Calculated properties

When As substituting for S (site 1 of 4) in hexagonal ZnIn2S4 in P-3m1 (1 in 24) is calculated with DD-r²SCANH (remark: doubtful: the cells may differ in a second way, such as a distortion that only some of them made, so their differences needn't come from the stated change), the calculated widest DOS gap near the Fermi level EF is 0.662 eV, the net magnetic moment of the simulation cell (spin only) is 1 Bohr magnetons and the highest spin moment of any atom is 0.201 Bohr magnetons. When undoped ZnIn2S4 (phase not stated) is measured, the band gap is 2.4 eV.
When a Ta_{V} center in orthorhombic VCuMgO4 in Cmcm (1 in 4) is calculated with N12, the calculated widest DOS gap near the Fermi level EF is 1.378 eV and the calculated electronic gap between occupied and empty levels is 1.378 eV.